Simulation summary

MgVF6 (P-1, triclinic) by r2SCAN+U => magnetic moment at the V site 0.79 μB